Simulation summary

We ran r2SCAN+rVV10 on Ag₃GaSnO₅ (Cmc2₁) and found that its density ρ is 7.41 g cm⁻³, its energy above the convex hull of competing phases is 45 meV/atom and its cohesive energy Ec is 4.20 eV/atom.

When CuIrO₄ (Cmmm) is calculated with DFT-r2SCAN, the E_form is -0.74 eV/atom.

We ran DFT-r2SCAN on a (201) slab of PdTl (P2₁3) and found that its E_vac − EF is 4.03 eV.

When Co₂Be₂H (P4/mmm) is calculated with DFT-r2SCAN, the density ρ is 6.12 g cm⁻³, the energy above the convex hull of competing phases is 99 meV/atom, the cohesive energy Ec is 3.92 eV/atom and the Fermi-level density of states is 0.32 per eV per atom.

When SrLaCuN₂ (C2/m) is calculated with DFT-r2SCAN, the density ρ is 5.88 g cm⁻³, the energy above the convex hull of competing phases is -20 meV/atom and the cohesive energy Ec is 4.80 eV/atom.

We ran DFT-r2SCAN on NiTi₂NbN₅ (C2/m) and found that its density ρ is 6.07 g cm⁻³, its cohesive energy Ec is 6.04 eV/atom and its Fermi-level density of states is 0.078 per eV per atom.

When FeNb5O14 (P-1) is calculated with DFT-r2SCAN, the largest atom-resolved magnetic moment is 3.53 μB, the saturation magnetization is 0.00 T and the energy advantage of parallel spin alignment over the best alternative arrangement is -349 meV per magnetic atom.

When ZnAl2Si2 (Cmcm) is calculated with DFT-r2SCAN, the atomic volume is 17.5 Å^3/atom.

When a (112̄0) slab of CoRhO₃ (R3c) (no spin) is calculated with DFT-r2SCAN, the surface energy per unit area is 2.15 J/m².

When AgFe₂F₈ (Pmna) is calculated with r2SCAN+U, the calculated min. direct gap is 0.63 eV.

We ran the RPA on a second structure type (on r2SCAN's orbitals) on NaCaAs (P4/nmm) (type: half-Heusler) and found that its RPA-calculated relative energy E_rel of the C1_b (half-Heusler) structure is -21 meV/atom and its unsigned energy difference vs. the MgAgAs-type half-Heusler structure (RPA) is 21 meV/atom.

When Sc₆Ni₈Pt₈Si₇ (Fm3̄m) is calculated with DFT-r2SCAN, the density ρ is 10.15 g cm⁻³, the cohesive energy Ec is 5.71 eV/atom and the Fermi-level density of states is 0.568 per eV per atom.